Formula, Symmetry, System, Functional, Remark, Result
Zn4SeS3, R3m, "Gd on Zn's site, site 3a at 0 0 0.75", r2SCAN with HSE06 band edges, 4f levels left out, (+1/0) thermodynamic transition level above the valence band edge 2.69 eV; (+1/0) thermodynamic transition level below the conduction band edge 0.03 eV
orthorhombic HfTe₅, Cmcm, -, HSE06 with spin–orbit coupling, -, "S (undoped, 300 K) -88 uV/K"
baryte (BaSO₄), -, "Y substitutional on Ba (Y_Ba), under the most favorable growth conditions for the defect", r2SCAN with HSE06 band edges, -, formation energy at the VBM for charge state +1 -2.55 eV; formation energy at the VBM for charge state -1 7.28 eV; formation energy at the VBM for charge state -3 18.94 eV
Mo2Rh5Pt, Amm2, -, r2SCAN, -, EFG Vzz (Pt) 2.09 ×10²¹ V/m²; ηQ(Pt) 0.92